Computed values

Crystal; Symmetry; Case; Method; Remark; Result
hexagonal ordered Zr0.5Ti0.5As; #186; Mn_Ti, 1 in 8; hybrid DFT (HSE06); doubtful: it includes the strain energy of another functional's geometry; substitution energy 1.46 eV
tetragonal Sc5Sb4S(110) surface; #139; 5.7 Å film; r2SCAN+SOC; -; calculated band gap 0.00 eV
Pd8Zn2Sb; C2/m; -; DFT-PBEsol; -; "density of states within about 0.4 eV of the Fermi level 0.486 states/eV per atom; shear modulus (Hill average) 46.99 GPa; Young's modulus (Hill average) 129.4 GPa; Poisson's ratio (Hill average) 0.377; longitudinal speed of sound in a polycrystal 4.598 km/s; transverse speed of sound in a polycrystal 2.042 km/s"
cubic MoCoSi; #216; Ni_Co, 1 in 8; DFT-PBEsol; doubtful; net spin moment of the cell 0.000 μB